Calculated properties

Q: What does r2SCAN+rVV10 give for AlN(10-10), with one F on each top Al and one H on each top N, after replacing 1.1 N per nm² by 3 F each (0.93 nm² cell) (remark: a rebuilt layer, which a real surface needn't reach; from a provisional projection)?
A: The mean F-Al ICOHP for added F bonded to 1 Al is -7.26 eV and the ICOBI-derived mean bond order of F–Al bonds formed by added F having 1 Al in the first coordination shell is 0.62.

Q: What does r2SCAN+rVV10 give for F/RuAl(110) with 8.0 F atoms nm⁻² adsorbed on the originally clean surface (1.00 nm² supercell) (remark: a rebuilt layer, which a real surface needn't reach; from a provisional projection; r2SCAN+rVV10's magnetism here may be an artefact)?
A: The mean F-Al ICOHP for added F bonded to 2 Al is -4.53 eV and the ICOBI-derived mean bond order of F–Al bonds formed by added F having 2 Al in the first coordination shell is 0.36.